First-principles data

elemental silicon (Fd3̄m), cleavage along a (111) plane decorated with F interstitials, 1.95 F per nm² or 1 per 4 primitive cells of the plane, neutral cell, cut between atomic planes 2.36 Å apart by PBEsol on rescaled r2SCAN geometries (remark: not checked against measurements; may depend on the slab's thickness; less certain, as the guest may lift the face's reconstruction) -> change in relaxed work of separation per F atom (bulk-to-surface segregation energy, negative if embrittling) -2.56 eV, relative change in relaxed work of separation with respect to the pure crystal -28.3 %, relaxed work of separation W_sep (both surfaces combined) 2.03 J/m^2